NaScRhAs (space group F-43m) by HSE06 → calculated E_g^dir 0.10 eV